Relaxed structures from a DFT study of the reaction O-SiH3* + AcOH → O-SiH2(OAc)* + H2 (co-reactant's ligand exchange; following O-H* + SiH3(NiPr2) → O-SiH3* + HNiPr2; the grafted Si is bonded to one O of the surface) on α-cristobalite SiO2(101) with 4.9 single silanols per nm²

They can include metastable forms, forms that only their symmetry keeps from distorting, and reference structures, such as a clean host or a free molecule. Many lattices were held, and may come from another functional. Learned potentials proposed many of the starting structures, and made any amorphous part.

A slab (2 C, 20 H, 66 O and 33 Si atoms), relaxed in r2SCAN+rVV10 with the first 40 atoms held:
121
Lattice="12.8567 0 0 -2.0524 12.6918 0 0 0 27.5" pbc="T T F"
H 7.08 2.814 6
H 3.353 5.987 6
H -0.375 9.16 6
H 8.755 12.333 6
H 1.73 0.184 6.474
H 10.859 3.357 6.474
H 7.132 6.53 6.474
H 3.405 9.703 6.474
O 5.86 1.102 7.332
O 2.133 4.275 7.332
O 11.262 7.448 7.332
O 7.535 10.621 7.332
Si 6.589 2.542 7.355
Si 2.862 5.715 7.355
Si -0.866 8.888 7.355
Si 8.264 12.061 7.355
Si 2.254 0.295 7.843
O 9.267 0.518 7.773
Si 11.383 3.467 7.843
O 5.539 3.691 7.773
Si 7.656 6.64 7.843
O 1.812 6.864 7.773
Si 3.929 9.813 7.843
O 10.941 10.037 7.773
O 0 2.816 7.898
O 9.129 5.989 7.898
O 5.402 9.162 7.898
O 1.675 12.335 7.898
Si 5.232 0.017 8.345
O 2.383 1.84 8.29
Si 1.505 3.19 8.345
O 11.512 5.013 8.29
Si 10.634 6.363 8.345
O 7.785 8.186 8.29
Si 6.907 9.536 8.345
O 4.058 11.358 8.29
O 7.806 2.577 8.414
O 4.078 5.75 8.414
O 0.351 8.923 8.414
O 9.481 12.096 8.414
Si 10.777 11.24 8.85
Si 9.101 1.719 8.851
O 10.409 2.669 8.867
Si 5.381 4.894 8.851
O 6.682 5.851 8.864
Si 1.65 8.064 8.853
O 2.954 9.019 8.867
O -0.772 12.188 8.869
O 5.241 0.644 9.836
O 1.548 3.798 9.839
O 10.678 7.003 9.824
O 6.952 10.176 9.823
O 8.86 1.147 10.341
O 10.545 10.676 10.348
O 5.206 4.33 10.352
O 1.449 7.488 10.352
O 0.106 2.104 11.246
O 9.282 5.266 11.211
O 5.499 8.478 11.195
O 1.77 11.657 11.249
Si 4.616 0.385 11.303
Si 0.904 3.516 11.289
Si 10.031 6.701 11.265
Si 6.284 9.894 11.258
O -0.125 4.721 11.619
O 8.982 7.877 11.621
O 5.26 11.083 11.614
O 3.601 1.577 11.693
Si 9.388 1.306 11.863
Si 5.701 4.533 11.882
Si 1.94 7.663 11.885
Si 11.048 10.836 11.875
O 10.86 0.661 11.985
O -0.332 10.205 12.036
O 7.176 3.919 12.107
O 3.425 7.071 12.093
O 9.534 2.86 12.288
O 5.821 6.098 12.279
Si 4.966 7.462 12.346
O 2.036 9.224 12.3
Si 1.202 10.602 12.332
O -1.695 12.379 12.346
O 5.795 0.368 12.405
Si 12.374 1.077 12.358
O 2.05 3.524 12.427
Si 8.728 4.256 12.362
O 11.193 6.729 12.39
O 7.445 9.881 12.387
O 8.375 0.514 12.841
Si 3.412 2.73 12.829
O 4.653 3.765 12.827
Si -0.353 5.849 12.756
O 0.917 6.851 12.841
Si 8.758 9.013 12.751
O 10.032 10.013 12.838
Si 5.056 12.197 12.778
O 12.482 1.799 13.809
O 8.955 4.976 13.811
O 5.149 8.198 13.796
O 1.37 11.301 13.779
H 9.86 4.924 14.156
O -0.707 5.13 14.175
H 6.038 8.144 14.176
O 8.445 8.312 14.19
H 4.915 10.497 14.204
O 4.832 11.46 14.207
O 3.34 2.146 14.325
H -0.367 4.234 14.299
H 8.723 7.392 14.289
H 0.165 1.329 14.478
H 2.683 1.486 14.587
O 1.34 0.36 15.327
H 10.224 10.71 15.346
Si 1.535 11.222 15.383
H 2.209 9.99 15.818
C -0.98 11.942 15.774
H 2.124 12.456 15.913
O -0.038 11.032 15.998
H 9.788 12.299 16.024
C 10.497 11.475 16.082
H 10.466 11.001 17.064

A slab (2 C, 20 H, 66 O and 33 Si atoms), relaxed in r2SCAN+rVV10 with the first 40 atoms held:
121
Lattice="12.8567 0 0 -2.0524 12.6918 0 0 0 27.5" pbc="T T F"
H 7.08 2.814 6
H 3.353 5.987 6
H -0.375 9.16 6
H 8.755 12.333 6
H 1.73 0.184 6.474
H 10.859 3.357 6.474
H 7.132 6.53 6.474
H 3.405 9.703 6.474
O 5.86 1.102 7.332
O 2.133 4.275 7.332
O 11.262 7.448 7.332
O 7.535 10.621 7.332
Si 6.589 2.542 7.355
Si 2.862 5.715 7.355
Si -0.866 8.888 7.355
Si 8.264 12.061 7.355
Si 2.254 0.295 7.843
O 9.267 0.518 7.773
Si 11.383 3.467 7.843
O 5.539 3.691 7.773
Si 7.656 6.64 7.843
O 1.812 6.864 7.773
Si 3.929 9.813 7.843
O 10.941 10.037 7.773
O 0 2.816 7.898
O 9.129 5.989 7.898
O 5.402 9.162 7.898
O 1.675 12.335 7.898
Si 5.232 0.017 8.345
O 2.383 1.84 8.29
Si 1.505 3.19 8.345
O 11.512 5.013 8.29
Si 10.634 6.363 8.345
O 7.785 8.186 8.29
Si 6.907 9.536 8.345
O 4.058 11.358 8.29
O 7.806 2.577 8.414
O 4.078 5.75 8.414
O 0.351 8.923 8.414
O 9.481 12.096 8.414
Si 10.775 11.238 8.848
Si 9.108 1.719 8.855
O 10.409 2.677 8.864
Si 5.379 4.893 8.855
O 6.682 5.848 8.865
Si 1.651 8.066 8.853
O 2.954 9.021 8.867
O -0.772 12.186 8.869
O 5.235 0.628 9.844
O 1.528 3.836 9.819
O 10.671 7.01 9.82
O 6.941 10.18 9.82
O 10.52 10.661 10.335
O 8.94 1.151 10.359
O 5.19 4.333 10.36
O 1.453 7.496 10.354
O 0.124 2.124 11.234
O 9.216 5.324 11.208
O 5.465 8.516 11.213
Si 4.604 0.407 11.315
Si 0.871 3.564 11.261
Si 9.994 6.744 11.254
Si 6.262 9.928 11.255
O 1.736 11.692 11.312
O -0.176 4.751 11.596
O 8.964 7.94 11.589
O 5.253 11.14 11.586
O 3.611 1.631 11.662
Si 9.416 1.363 11.896
Si 5.669 4.548 11.896
Si 1.921 7.686 11.893
Si 11.029 10.83 11.859
O -0.36 10.175 12.001
O 7.144 3.94 12.135
O 3.403 7.096 12.127
O 10.892 0.763 12.155
O 9.521 2.93 12.28
O 5.788 6.117 12.275
O 2.017 9.248 12.307
O -1.669 12.384 12.274
O 5.779 0.394 12.424
Si 12.451 1.1 12.384
O 2.033 3.616 12.378
Si 8.691 4.31 12.367
O 11.149 6.757 12.388
Si 4.945 7.49 12.363
O 7.419 9.926 12.387
Si 1.152 10.609 12.358
Si -0.394 5.878 12.74
Si 8.729 9.051 12.745
O 8.364 0.579 12.837
Si 3.354 2.773 12.792
O 0.881 6.872 12.83
O 10.005 10.046 12.84
Si 5.065 12.242 12.766
O 4.625 3.775 12.856
O -0.141 1.784 13.84
O 8.923 5.033 13.814
O 5.148 8.215 13.814
O 1.245 11.268 13.831
H 0.781 1.778 14.146
O 2.953 2.132 14.22
H 9.829 4.984 14.154
O -0.75 5.16 14.16
H 8.676 7.394 14.249
H 6.054 8.203 14.158
O 8.383 8.31 14.154
H 4.847 10.522 14.163
O 4.913 11.486 14.195
H -0.376 4.284 14.316
H 3.602 1.61 14.733
Si 0.96 11.172 15.421
O 4.779 0.776 15.703
H 0.479 9.833 15.796
H 0.044 12.251 15.83
O 2.4 11.321 16.265
C 3.09 12.476 16.301
H 4.929 11.578 16.839
H 6.901 0.649 17.119
C 4.299 12.404 17.169
H 3.991 12.198 18.197

A slab (2 C, 20 H, 66 O and 33 Si atoms), relaxed in r2SCAN+rVV10 with the first 40 atoms held:
121
Lattice="12.8567 0 0 -2.0524 12.6918 0 0 0 27.5" pbc="T T F"
H 7.08 2.814 6
H 3.353 5.987 6
H -0.375 9.16 6
H 8.755 12.333 6
H 1.73 0.184 6.474
H 10.859 3.357 6.474
H 7.132 6.53 6.474
H 3.405 9.703 6.474
O 5.86 1.102 7.332
O 2.133 4.275 7.332
O 11.262 7.448 7.332
O 7.535 10.621 7.332
Si 6.589 2.542 7.355
Si 2.862 5.715 7.355
Si -0.866 8.888 7.355
Si 8.264 12.061 7.355
Si 2.254 0.294 7.843
O 9.266 0.518 7.774
Si 11.383 3.467 7.843
O 5.539 3.691 7.774
Si 7.656 6.64 7.843
O 1.812 6.864 7.774
Si 3.929 9.813 7.843
O 10.942 10.037 7.774
O 0 2.816 7.898
O 9.129 5.989 7.898
O 5.402 9.162 7.898
O 1.675 12.335 7.898
Si 5.232 0.017 8.345
O 2.383 1.84 8.29
Si 1.505 3.19 8.345
O 11.512 5.013 8.29
Si 10.634 6.363 8.345
O 7.785 8.186 8.29
Si 6.907 9.536 8.345
O 4.058 11.358 8.29
O 7.806 2.577 8.414
O 4.078 5.75 8.414
O 0.351 8.923 8.414
O 9.48 12.096 8.414
Si 9.101 1.719 8.851
O 10.409 2.669 8.867
Si 5.381 4.894 8.851
O 6.682 5.851 8.865
Si 1.65 8.065 8.854
O 2.954 9.02 8.868
Si 10.776 11.24 8.85
O -0.772 12.188 8.87
O 5.241 0.644 9.836
O 1.549 3.799 9.838
O 10.678 7.003 9.824
O 6.951 10.177 9.823
O 8.858 1.147 10.34
O 10.544 10.677 10.349
O 5.207 4.329 10.352
O 1.451 7.489 10.353
O 0.102 2.109 11.246
O 9.276 5.273 11.212
O 5.496 8.481 11.196
Si 4.614 0.388 11.302
Si 0.903 3.519 11.289
Si 10.03 6.705 11.264
Si 6.283 9.897 11.258
O 1.766 11.66 11.25
O -0.124 4.727 11.616
O 8.984 7.886 11.618
O 5.259 11.087 11.613
O 3.601 1.581 11.689
Si 9.386 1.309 11.861
Si 5.7 4.533 11.882
Si 1.94 7.666 11.887
Si 11.045 10.84 11.876
O 10.858 0.663 11.984
O -0.336 10.207 12.037
O 7.175 3.92 12.111
O 3.425 7.074 12.099
O 9.535 2.864 12.284
O 5.821 6.099 12.276
Si 4.966 7.464 12.348
O 2.034 9.228 12.3
Si 1.199 10.605 12.333
O -1.696 12.384 12.344
O 5.791 0.369 12.406
Si 12.372 1.081 12.357
O 2.047 3.526 12.427
Si 8.727 4.259 12.362
O 11.191 6.731 12.391
O 7.443 9.885 12.389
O 8.371 0.52 12.839
Si 3.411 2.732 12.828
O 4.651 3.768 12.827
Si -0.354 5.852 12.755
O 0.915 6.855 12.842
Si 8.756 9.018 12.751
O 10.028 10.021 12.841
Si 5.054 12.201 12.778
O 12.477 1.806 13.806
O 8.956 4.977 13.813
O 5.154 8.196 13.799
O 1.365 11.302 13.781
H 9.862 4.926 14.155
O -0.707 5.13 14.173
H 6.045 8.145 14.175
O 8.444 8.31 14.186
H 4.92 10.503 14.207
O 4.832 11.465 14.207
O 3.339 2.145 14.322
H -0.369 4.233 14.294
H 8.719 7.388 14.28
H 0.156 1.334 14.478
H 2.677 1.489 14.583
O 1.325 0.365 15.324
H 10.207 10.716 15.383
Si 1.523 11.227 15.385
H 2.194 9.995 15.824
C -0.992 11.95 15.779
H 2.112 12.462 15.915
O -0.05 11.039 15.999
C 10.489 11.487 16.107
H 9.779 12.311 16.056
H 10.474 11.019 17.093

A slab (2 C, 20 H, 66 O and 33 Si atoms), relaxed in r2SCAN+rVV10 with the first 40 atoms held:
121
Lattice="12.8567 0 0 -2.0524 12.6918 0 0 0 27.5" pbc="T T F"
H 7.08 2.814 6
H 3.353 5.987 6
H -0.375 9.16 6
H 8.755 12.333 6
H 1.73 0.184 6.474
H 10.859 3.357 6.474
H 7.132 6.53 6.474
H 3.405 9.703 6.474
O 5.86 1.102 7.332
O 2.133 4.275 7.332
O 11.262 7.448 7.332
O 7.535 10.621 7.332
Si 6.589 2.542 7.355
Si 2.862 5.715 7.355
Si -0.866 8.888 7.355
Si 8.264 12.061 7.355
Si 2.254 0.294 7.843
O 9.266 0.518 7.774
Si 11.383 3.467 7.843
O 5.539 3.691 7.774
Si 7.656 6.64 7.843
O 1.812 6.864 7.774
Si 3.929 9.813 7.843
O 10.942 10.037 7.774
O 0 2.816 7.898
O 9.129 5.989 7.898
O 5.402 9.162 7.898
O 1.675 12.335 7.898
Si 5.232 0.017 8.345
O 2.383 1.84 8.29
Si 1.505 3.19 8.345
O 11.512 5.013 8.29
Si 10.634 6.363 8.345
O 7.785 8.186 8.29
Si 6.907 9.536 8.345
O 4.058 11.358 8.29
O 7.806 2.577 8.414
O 4.078 5.75 8.414
O 0.351 8.923 8.414
O 9.48 12.096 8.414
Si 10.774 11.238 8.849
Si 9.109 1.72 8.852
O 10.409 2.678 8.865
Si 5.379 4.893 8.855
O 6.681 5.849 8.865
Si 1.651 8.066 8.855
O 2.954 9.022 8.867
O -0.772 12.186 8.869
O 5.233 0.618 9.847
O 1.534 3.84 9.819
O 10.669 7.012 9.82
O 6.939 10.18 9.821
O 10.512 10.663 10.334
O 8.939 1.148 10.353
O 5.197 4.326 10.359
O 1.462 7.496 10.357
O 0.141 2.129 11.234
O 9.21 5.34 11.217
O 5.466 8.527 11.226
Si 4.612 0.409 11.323
Si 0.879 3.571 11.263
Si 9.996 6.756 11.257
Si 6.268 9.935 11.261
O 1.747 11.699 11.367
O -0.171 4.753 11.6
O 8.971 7.955 11.594
O 5.265 11.153 11.597
O 3.618 1.638 11.659
Si 9.433 1.371 11.882
Si 5.683 4.549 11.89
Si 1.932 7.684 11.897
Si 11.039 10.832 11.853
O -0.352 10.169 11.966
O 10.905 0.76 12.13
O 7.153 3.932 12.14
O 3.414 7.093 12.131
O 9.544 2.938 12.255
O 5.804 6.118 12.26
O 2.026 9.244 12.314
O -1.651 12.387 12.26
O 5.798 0.427 12.423
Si 12.461 1.097 12.375
O 2.044 3.63 12.381
Si 8.703 4.309 12.367
O 11.155 6.764 12.387
Si 4.957 7.489 12.37
O 7.426 9.941 12.391
Si 1.145 10.594 12.385
Si -0.391 5.884 12.742
O 8.38 0.603 12.833
Si 3.364 2.783 12.782
O 0.89 6.868 12.832
Si 8.738 9.067 12.751
O 10.016 10.057 12.84
Si 5.082 12.265 12.763
O 4.639 3.78 12.857
O -0.15 1.78 13.834
O 8.932 5.004 13.827
O 5.171 8.19 13.828
O 1.15 11.189 13.884
H 0.764 1.761 14.158
O 2.99 2.137 14.219
H 9.841 4.962 14.162
O -0.756 5.171 14.162
H 6.074 8.159 14.177
O 8.382 8.334 14.16
O 4.895 11.56 14.209
H -0.365 4.308 14.34
H 8.73 7.445 14.3
H 5.001 10.603 14.271
H 3.574 1.452 14.599
H 6.566 1.742 15.113
O 4.493 0.139 15.386
Si 1.809 11.263 15.369
H 2.85 10.241 15.532
C 6.097 1.742 16.101
H 5.351 2.542 16.099
C 5.432 0.429 16.34
H 0.737 11.181 16.373
H 6.842 1.927 16.871
O 3.585 12.355 17.245
